{"formula": "Sc₂VO₄", "sg": "#12", "case": "temperature: 300", "xc": "r2SCAN+U", "remark": "without scattering by spins", "lattice thermal conductivity in its best direction at 300 K by the Boltzmann equation in r2SCAN+U [W/(m K)]": 20.34, "mean lattice thermal conductivity with one isotope of each element at 300 K by the Boltzmann equation in r2SCAN+U [W/(m K)]": 16.86, "lattice thermal conductivity along a at 300 K by the Boltzmann equation in r2SCAN+U [W/(m K)]": 13.11, "lattice thermal conductivity along b at 300 K by the Boltzmann equation in r2SCAN+U [W/(m K)]": 20.34, "lattice thermal conductivity along c at 300 K by the Boltzmann equation in r2SCAN+U [W/(m K)]": 17.10}
{"formula": "tetragonal strontium titanium trioxide", "sg": "#140", "case": "temperature: 300", "measured": "SrTiO3 (cubic, Pm-3m): thermal conductivity 12.5 W/(m K) (single crystal, 250 K)", "xc": "r2SCAN+U", "lattice thermal conductivity in its best direction at 300 K by the Boltzmann equation in r2SCAN+U [W/(m K)]": 6.11, "mean lattice thermal conductivity with one isotope of each element at 300 K by the Boltzmann equation in r2SCAN+U [W/(m K)]": 5.92, "share of the heat-carrying phonons' scattering that is by four-phonon collisions at 300 K by the Boltzmann equation in r2SCAN+U [%]": 18.3, "free path beyond which half of the heat is carried at 300 K by the Boltzmann equation in r2SCAN+U [nm]": 2.1, "lattice thermal conductivity along a at 300 K by the Boltzmann equation in r2SCAN+U [W/(m K)]": 5.80, "lattice thermal conductivity along b at 300 K by the Boltzmann equation in r2SCAN+U [W/(m K)]": 5.80}